DFT results

According to r²SCAN-D4//ωB97X-D3(BJ), the gas-phase dissociative electron attachment e⁻ + InMe2(O2CH) → InMe2 + O2CH⁻ (remark: not checked against measurements) has a thermodynamic threshold (T = 0 K) of 1.17 eV.

At the r²SCAN-D4//ωB97X-D3(BJ) level, dissociative ionization of gaseous SiCl(SH) by electron impact to give SiCl + SH⁺ + 2 e⁻ (remark: not checked against measurements) shows a thermodynamic threshold (T = 0 K) of 13.98 eV.